Calculated properties

AgF2 (Pbcn) by r²SCAN+rVV10 shifted to the HSE06 gap → refractive index along the a axis at 589 nm 1.95, refractive index along the b axis at 589 nm 2.38, refractive index along the c axis at 589 nm 3.13
Cl6CrMnTl (P312) by r²SCAN+U+rVV10 shifted to the HSE06 gap → n_⊥c (λ = 589 nm) 1.94, refractive index along the c axis at 589 nm 1.97
BaTbAgTe3 (Cmcm) by r²SCAN+rVV10 shifted to the HSE06 gap → refractive index along the a axis at 589 nm 3.21, refractive index along the b axis at 589 nm 3.20, refractive index along the c axis at 589 nm 3.22
BiGaSe3 (P21/m) by r²SCAN+rVV10 shifted to the HSE06 gap → refractive index at 589 nm nearly normal to the ab plane 3.22, refractive index along the b axis at 589 nm 3.36, refractive index at 589 nm in a direction 4° from the a axis 3.97
C13H13F3N2O2 (P-1) by r²SCAN+rVV10 shifted to the HSE06 gap → refractive index at 589 nm in a direction 20° from the a axis 1.50, 589 nm refractive index along an indicatrix axis inclined at 22° to b 1.88, principal refractive index at 589 nm (axis inclined 28° to c) 1.93
Ca2AsP (P-6m2) by r²SCAN+rVV10 shifted to the HSE06 gap → n_⊥c (λ = 589 nm) 2.79, refractive index along the c axis at 589 nm 5.00
FrH2 (C2/m) by r²SCAN+rVV10 shifted to the HSE06 gap → principal refractive index at 589 nm (axis inclined 18° to c) 1.77, refractive index along the b axis at 589 nm 1.78, refractive index at 589 nm in a direction 22° from the a axis 1.82
TlHgScF6 (P312) by r²SCAN shifted to the HSE06 gap → n_⊥c (λ = 589 nm) 1.65, refractive index along the c axis at 589 nm 1.62
CoGeS (P2_1/c) by r²SCAN shifted to the HSE06 gap → refractive index at 589 nm in a direction 51° from the a axis 4.50, refractive index along the b axis at 589 nm 5.16, principal refractive index at 589 nm (axis inclined 28° to c) 5.07
Ba2Ga2O7Si (P2_1) by r²SCAN shifted to the HSE06 gap → refractive index along the b axis at 589 nm 1.74, refractive index at 589 nm nearly normal to the ab plane 1.74, refractive index at 589 nm in a direction 9° from the a axis 1.76
As4Cu3K2O12 (C2/m) by r²SCAN shifted to the HSE06 gap → principal refractive index at 589 nm (axis inclined 20° to c) 1.76, refractive index at 589 nm in a direction 41° from the a axis 1.89, refractive index along the b axis at 589 nm 1.97
Cl3NSr2 (C2/m) by r²SCAN+rVV10 shifted to the HSE06 gap → refractive index along the b axis at 589 nm 1.77, refractive index at 589 nm for light polarized almost perpendicular to the bc plane 1.92, principal refractive index at 589 nm (axis inclined 6° to c) 2.05